Computed values

r2SCAN predicts that Sb substituting for Si (next to 1 Si and 3 Sn) in SnGe5Si2 [R3m] (25% Sb) has a density of states N(E) averaged over approximately EF ± 0.4 eV of 0.205 states/eV per atom.

PBEsol predicts that neutral silver on the lithium site (Ag_Li) (next to 4 Ag and 4 Li) in AgInLi2 [F-43m, cubic] (32-atom cell) has a density of states N(E) averaged over approximately EF ± 0.4 eV of 0.324 states/eV per atom.

PBEsol gives the neutral tantalum vacancy (V_Ta) (site 2 of 2) in Al18Ta4TiW [Cmmm, orthorhombic] (48-atom cell) a density of states N(E) averaged over approximately EF ± 0.4 eV of 0.239 states/eV per atom.

LDA predicts that C40 niobium disilicide [P6222, hexagonal] has a density of states N(E) averaged over approximately EF ± 0.4 eV of 0.320 states/eV per atom.

SCAN gives a neutral Ge vacancy in Si4GeC3 [P-43m] (32-atom cell) (remark: doubtful) a density of states N(E) averaged over approximately EF ± 0.4 eV of 0.154 states/eV per atom.

rSCAN predicts that B2 TaW has a density of states N(E) averaged over approximately EF ± 0.4 eV of 0.692 states/eV per atom and a ΔH_mix from the Im-3m end members Ta and W of -96.89 meV/atom.

r2SCAN gives neutral cobalt on the nickel site (Co_Ni) in CoNiSi4 [R-3m, rhombohedral] (24-atom cell) a density of states N(E) averaged over approximately EF ± 0.4 eV of 0.216 states/eV per atom.

PBE+D3(BJ) gives sulfur-site selenium (Se_S) in 1T-tantalum disulfide [P-3m1, trigonal] (1 in 18) a density of states N(E) averaged over approximately EF ± 0.4 eV of 0.435 states/eV per atom.

optB88-vdW gives tantalum-site indium (In_Ta) (site 2 of 4) in C2SiTa [P3m1, trigonal] (25% In) a density of states N(E) averaged over approximately EF ± 0.4 eV of 0.251 states/eV per atom.

MS2 predicts that the neutral boron vacancy (V_B) in antifluorite diberyllium boride [Fm-3m, cubic] (48-atom cell) has a density of states N(E) averaged over approximately EF ± 0.4 eV of 0.232 states/eV per atom.

PBEsol gives C substituting for Si in Pd2SiGe [Pmc21] (1 in 8) a density of states N(E) averaged over approximately EF ± 0.4 eV of 0.289 states/eV per atom.

PBE+rVV10L predicts that WTe2 (tungsten ditelluride) [Pmn21, orthorhombic] has a density of states N(E) averaged over approximately EF ± 0.4 eV of 0.295 states/eV per atom.

r2SCAN predicts that Ge6Nb2Ta [C222, orthorhombic] has a density of states N(E) averaged over approximately EF ± 0.4 eV of 0.326 states/eV per atom and an E_mix (ref. TaGe2 and NbGe2, both P6222) of -1.146 meV/atom.

LDA gives carbon-site nitrogen (N_C) in CGe3Si4 [P1, triclinic] (1 in 4) a density of states N(E) averaged over approximately EF ± 0.4 eV of 0.130 states/eV per atom.

rVV10 gives NbMoW2Se8 [Pmm2] a density of states N(E) averaged over approximately EF ± 0.4 eV of 0.368 states/eV per atom and an E_mix (ref. NbW3Se8 and NbMo3Se8, both Pmm2) of 0.890 meV/atom.

LDA predicts that fcc lithium has a density of states N(E) averaged over approximately EF ± 0.4 eV of 0.506 states/eV per atom, a GH of 6.05 GPa, an E_VRH of 16.02 GPa, an elastic stiffness c11 of 17.82 GPa, an elastic stiffness c12 of 13.67 GPa and an elastic stiffness c44 of 11.94 GPa. In experiments on Li (Im-3m), the shear modulus is 4.24 GPa and the Young's modulus is 12 GPa.